Calculations on Mn₂ZnCuIn₈ [P422, no. 89] with MACE-MPA-0 (machine-learned potential) yield a bulk modulus of 52 GPa.